## Rb(O2)4 in No. 12
r2SCAN+rVV10 results
total magnetic moment per atom: 0.33 μB per atom